Computed values

orthorhombic SrHfO3(010) on a cubic PbS(100) substrate by r²SCAN+rVV10 → interfacial work of separation 1.37 J/m², closest atomic contact across the interface 2.64 angstrom, interface dipole Δ -0.31 eV
cubic TaC(100) on a β-BeO2H2(001) substrate by r²SCAN+rVV10 → closest atomic contact across the interface 2.28 angstrom, interface dipole Δ 0.97 eV